Computed values

A surface Ru atom (bonded to 9 Ru, and to Cl of the adsorbate; level with the adsorbate-free surface's top heavy atom; one of 3 alike) beside adsorbed atomic Cl on clean (0001) surface of ruthenium (adsorption density 0.99 nm⁻²) was studied in r²SCAN+rVV10, where its shortest bond length Ru-Ru equals 2.59 Å, its longest bond length Ru-Ru equals 2.73 Å and its bond length Ru-Cl (to the adsorbate) equals 2.47 Å.